Calculated properties

| crystal | case | functional | remark | result |
|---|---|---|---|---|
| OH⁻-mediated Si–O bond scission in aqueous SiF3-OZr(OH)3 (a molecular model of zirconium silicate) | 3 further explicit waters, etchant at 1 mol/L, an alternative to the lowest path found, associative path | PBE0-D3(BJ)/SMD//B3LYP-D4 | this method missed its lab check; the metal has fewer neighbors than in many solids, so may react far more easily than its film; the metal may hold too few waters; forms with a further bridge, which can be much lower, were left out | maximum Gibbs energy rise from the reactants or any minimum to a later transition state at 25 °C 61.9 kJ mol⁻¹ |
| cleavage of the Si–Cl bond in Si(SiH3)3–Cl (a cluster model of halogen-etched silicon) by NH3 in aqueous solution | 3 further explicit waters, etchant at 1 mol/L, associative path | ωB97M-V/SMD//B3LYP-D4 | this method missed its lab check; rough, as its top isn't a saddle | maximum Gibbs energy rise from the reactants or any minimum to a later transition state at 25 °C 39.3 kJ mol⁻¹; log10 of the Eyring rate constant per bond (s⁻¹) at 25 °C and 1 M etchant 5.9; per-bond log_10(k_TST/L mol⁻¹ s⁻¹) at 25 °C in the dilute limit 5.9 |
| Si–Ge bond cleavage in Si(GeH3)2(OH)-GeH3 (SiGe cluster model) by OH⁻ and N(CH3)4⁺ in aqueous solution | 3 further explicit waters, etchant at 1 mol/L, its parts already together, associative path | r²SCAN-D4/SMD//B3LYP-D4 | this method missed its lab check; ωB97M-V's barriers for Ge and SiGe are far above those from measured etch rates | maximum Gibbs energy rise from the reactants or any minimum to a later transition state at 25 °C 56.5 kJ mol⁻¹; common logarithm of the transition-state theory (TST) rate per bond per second with 1 molar pre-associated etchant at 25 °C 2.9 |
| Sc-N bond cleavage of Sc(OH)2(H2O)-NHSc(OH)2(H2O) by aqueous H2O2 on a path conserving the O-O bond of H2O2, with Sc(OH)2(H2O)-NHSc(OH)2(H2O) a cluster model of ScN | 3 further explicit waters, etchant at 1 mol/L, a path on which the metal first binds the new group | LC-ωPBE-D3(BJ)/SMD//B3LYP-D4 | this method missed its lab check; the metal has fewer neighbors than in many solids, so may react far more easily than its film; the metal may hold too few waters; ωB97M-V's barriers on metals are below measured ones; forms with a further bridge, which can be much lower, were left out | effective activation Gibbs energy at 25 °C (maximum rise above the lowest preceding minimum, reactants and off-path minima included) 55.5 kJ mol⁻¹; log10 of the Eyring rate constant per bond (s⁻¹) at 25 °C and 1 M etchant 3.1 |
| oxidation of the Si–Si bond in the silicon cluster model Si(SiH3)(OH)2-SiH3 by ClO⁻ in aqueous solution | 3 further explicit waters, etchant at 1 mol/L, an alternative to the lowest path found, multistep oxidation | PBE0-D3(BJ)/SMD//B3LYP-D4 | this method missed its lab check; only the oxidant's O transfer was searched, and its Cl transfer may be much faster | maximum Gibbs energy rise from the reactants or any minimum to a later transition state at 25 °C 39.6 kJ mol⁻¹ |
| HF2⁻-mediated Si–O bond scission in aqueous SiF3-OTi(OH)3 (a molecular model of titanium silicate) | 3 further explicit waters, etchant at 1 mol/L, an alternative to the lowest path found, associative path | ωB97M-V/SMD//B3LYP-D4 | this method missed its lab check; the metal has fewer neighbors than in many solids, so may react far more easily than its film; the metal may hold too few waters; forms with a further bridge, which can be much lower, were left out | maximum Gibbs energy rise from the reactants or any minimum to a later transition state at 25 °C 65.1 kJ mol⁻¹ |
| aqueous cleavage of the Si-O bond of Si(OH)3-OAs(OH)2 (a cluster model of arsenic-doped oxide) by HF2⁻ with NH4⁺ | 3 further explicit waters, etchant at 1 mol/L, its parts already together, associative path | ωB97M-V/SMD//B3LYP-D4 | this method missed its lab check | maximum Gibbs energy rise from the reactants or any minimum to a later transition state at 25 °C 45.4 kJ mol⁻¹; common logarithm of the transition-state theory (TST) rate per bond per second with 1 molar pre-associated etchant at 25 °C 4.8 |
| the aqueous cleavage of the Si-O bond of Si(OH)3-OB(OH)2 (a cluster model of borosilicate glass) by OH⁻ with N(CH3)4⁺ | 3 further explicit waters, etchant at 1 mol/L, its parts already together, associative path | ωB97M-V/C-PCM//B3LYP-D4 | this method missed its lab check | maximum Gibbs energy rise from the reactants or any minimum to a later transition state at 25 °C 52.2 kJ mol⁻¹; common logarithm of the transition-state theory (TST) rate per bond per second with 1 molar pre-associated etchant at 25 °C 3.6 |
| H3O⁺-mediated hydrolytic rupture of the Sn–N bond of the oxidized tin nitride surface model Sn(OH)3-NHSn(OH)3 in aqueous acid | 3 further explicit waters, etchant at 1 mol/L, hydrolysis | PBE0-D3(BJ)/SMD//B3LYP-D4 | this method missed its lab check; rough, as its top isn't a saddle; the metal has fewer neighbors than in many solids, so may react far more easily than its film; the metal may hold too few waters; ωB97M-V's barriers on metals are below measured ones; forms with a further bridge, which can be much lower, were left out | maximum Gibbs energy rise from the reactants or any minimum to a later transition state at 25 °C 57.8 kJ mol⁻¹; log10 of the Eyring rate constant per bond (s⁻¹) at 25 °C and 1 M etchant 2.7 |
| H3O⁺-mediated hydrolytic cleavage of the Si–Si bond in the silicon model cluster Si(SiH3)2F-SiH3 in aqueous acid | 3 further explicit waters, etchant at 1 mol/L, an alternative to the lowest path found, direct path with no adduct | DLPNO-CCSD(T)/CBS//B3LYP-D4 plus ωB97M-V/SMD solvation | this method missed its lab check; probably too high, as the hydronium must stay beside the bond | maximum Gibbs energy rise from the reactants or any minimum to a later transition state at 25 °C 182.5 kJ mol⁻¹ |
| oxidation of the Si–Si bond in the silicon cluster model Si(SiH3)F2-SiH3 by HO2⁻ in aqueous solution | 1 further explicit water, etchant at 1 mol/L, an alternative to the lowest path found, multistep oxidation | r²SCAN-D4/SMD//B3LYP-D4 | this method missed its lab check; rough, as a constrained structure stands in for a saddle; with so few waters the barrier may be far off | maximum Gibbs energy rise from the reactants or any minimum to a later transition state at 25 °C 22.9 kJ mol⁻¹ |
| rupture of the Si–Si bond in Si(SiH3)3-SiH3 (a cluster representing silicon) by hydrolysis in aqueous medium with NH3 as promoter | 3 further explicit waters, etchant at 1 mol/L, an alternative to the lowest path found, associative path | r²SCAN-D4/SMD//B3LYP-D4 | this method missed its lab check | maximum Gibbs energy rise from the reactants or any minimum to a later transition state at 25 °C 110.7 kJ mol⁻¹ |
| aqueous reaction in which ClO⁻ oxidizes the silicon–silicon bond of Si(OH)F-Si on an edge of the hydrogen-capped ten-silicon cage representing the silicon (100) face | 3 further explicit waters, etchant at 1 mol/L, an alternative to the lowest path found, one-step oxidation | LC-ωPBE-D3(BJ)/SMD//B3LYP-D4 | this method missed its lab check; only the oxidant's O transfer was searched, and its Cl transfer may be much faster | maximum Gibbs energy rise from the reactants or any minimum to a later transition state at 25 °C 44.6 kJ mol⁻¹ |
| wet-etch step in which aqueous H3O⁺ hydrolyzes the Si-C bond of a Si(OH)3-CH2Si(OH)3 cluster representing SiC or SiCO | 3 further explicit waters, etchant at 1 mol/L, an alternative to the lowest path found, direct path with no adduct | ωB97M-V/SMD//B3LYP-D4 | this method missed its lab check; probably too high, as the hydronium must stay beside the bond | maximum Gibbs energy rise from the reactants or any minimum to a later transition state at 25 °C 164.2 kJ mol⁻¹ |
| Si-Si oxidation by H2SO5(aq) at SiHF-Si (edge of H-passivated Si10 cage, Si(100) cluster model) | 3 further explicit waters, etchant at 1 mol/L, its parts already together, multistep oxidation | PBE0-D3(BJ)/SMD//B3LYP-D4 | this method missed its lab check | maximum Gibbs energy rise from the reactants or any minimum to a later transition state at 25 °C 89.2 kJ mol⁻¹; common logarithm of the transition-state theory (TST) rate per bond per second with 1 molar pre-associated etchant at 25 °C -2.8 |
| breaking of the silicon–silicon bond in SiH2(OH)-SiH3 (a molecular model of silicon) by the F⁻ anion with the NH4⁺ cation in water | 3 further explicit waters, etchant at 1 mol/L, its parts already together, associative path | ωB97M-V/C-PCM//B3LYP-D4 | this method missed its lab check | maximum Gibbs energy rise from the reactants or any minimum to a later transition state at 25 °C 53.3 kJ mol⁻¹; common logarithm of the transition-state theory (TST) rate per bond per second with 1 molar pre-associated etchant at 25 °C 3.5 |
| aqueous reaction of the HF2⁻ ion with Sn(OH)3–OSi(OH)3 (a molecular model of tin silicate) to cleave the Sn–O linkage | 3 further explicit waters, etchant at 1 mol/L, a path on which the metal first binds the new group | ωB97M-V/C-PCM//B3LYP-D4 | this method missed its lab check; the metal has fewer neighbors than in many solids, so may react far more easily than its film; the metal may hold too few waters; ωB97M-V's barriers on metals are below measured ones; forms with a further bridge, which can be much lower, were left out | maximum Gibbs energy rise from the reactants or any minimum to a later transition state at 25 °C 48.3 kJ mol⁻¹; log10 of the Eyring rate constant per bond (s⁻¹) at 25 °C and 1 M etchant 4.3 |
| aqueous cleavage of the Si-N bond of SiCl(OH)2-NHSiH3 (a cluster model of nitride with leftover Cl) by HF2⁻ with NH4⁺ | 3 further explicit waters, etchant at 1 mol/L, its parts already together, associative path | LC-ωPBE-D3(BJ)/SMD//B3LYP-D4 | this method missed its lab check; ωB97M-V's Si-N barriers are far below those from measured etch rates | maximum Gibbs energy rise from the reactants or any minimum to a later transition state at 25 °C 47.3 kJ mol⁻¹; common logarithm of the transition-state theory (TST) rate per bond per second with 1 molar pre-associated etchant at 25 °C 4.5 |
| the aqueous oxidation of the Si-Si bond of SiH2(OH)-SiH3 (a cluster model of silicon) by H2O2 with F⁻ | 3 further explicit waters, etchant at 1 mol/L, its parts already together, multistep oxidation | LC-ωPBE-D3(BJ)/SMD//B3LYP-D4 | this method missed its lab check | maximum Gibbs energy rise from the reactants or any minimum to a later transition state at 25 °C 80.5 kJ mol⁻¹; common logarithm of the transition-state theory (TST) rate per bond per second with 1 molar pre-associated etchant at 25 °C -1.3 |
| silicon–oxygen bond rupture by F⁻ in water for the Si(OH)3–OHf(OH)3 cluster representing hafnium silicate | 3 further explicit waters, etchant at 1 mol/L, associative path | PBE0-D3(BJ)/SMD//B3LYP-D4 | this method missed its lab check; the metal has fewer neighbors than in many solids, so may react far more easily than its film; the metal may hold too few waters; forms with a further bridge, which can be much lower, were left out | maximum Gibbs energy rise from the reactants or any minimum to a later transition state at 25 °C 62.1 kJ mol⁻¹; log10 of the Eyring rate constant per bond (s⁻¹) at 25 °C and 1 M etchant 1.9 |
| Sn-O bond breaking by HF2⁻(aq) in SnO2 modeled as a Sn(OH)2F-OSn(OH)3 cluster | 3 further explicit waters, etchant at 1 mol/L, an alternative to the lowest path found, a path on which the metal first binds the new group | LC-ωPBE-D3(BJ)/SMD//B3LYP-D4 | this method missed its lab check; the metal has fewer neighbors than in many solids, so may react far more easily than its film; the metal may hold too few waters; ωB97M-V's barriers on metals are below measured ones; forms with a further bridge, which can be much lower, were left out | maximum Gibbs energy rise from the reactants or any minimum to a later transition state at 25 °C 81.4 kJ mol⁻¹ |
| aqueous-phase W–N bond scission by F⁻ in the model cluster WO2(OH)-NHWO2OH for the oxidised surface of tungsten nitride | 3 further explicit waters, etchant at 1 mol/L, a path on which the metal first binds the new group | ωB97M-V/SMD//B3LYP-D4 | this method missed its lab check; the metal has fewer neighbors than in many solids, so may react far more easily than its film; the metal may hold too few waters; ωB97M-V's barriers on metals are below measured ones; forms with a further bridge, which can be much lower, were left out | maximum Gibbs energy rise from the reactants or any minimum to a later transition state at 25 °C 34.0 kJ mol⁻¹; log10 of the Eyring rate constant per bond (s⁻¹) at 25 °C and 1 M etchant 6.8 |
| the aqueous cleavage of the Si-Si bond of SiH3-SiH3 (a cluster model of silicon) by OH⁻ | 4 further explicit waters, etchant at 1 mol/L, associative path | ωB97M-V/C-PCM//B3LYP-D4 | this method missed its lab check | maximum Gibbs energy rise from the reactants or any minimum to a later transition state at 25 °C 40.6 kJ mol⁻¹; log10 of the Eyring rate constant per bond (s⁻¹) at 25 °C and 1 M etchant 5.7 |
| aqueous cleavage of the Si-O bond of Si(OH)3-OAs(OH)2 (a cluster model of arsenic-doped oxide) by water (helped by NH3) | 3 further explicit waters, etchant at 1 mol/L, associative path | ωB97M-V/C-PCM//B3LYP-D4 | this method missed its lab check | maximum Gibbs energy rise from the reactants or any minimum to a later transition state at 25 °C 53.7 kJ mol⁻¹; log10 of the Eyring rate constant per bond (s⁻¹) at 25 °C and 1 M etchant 3.4 |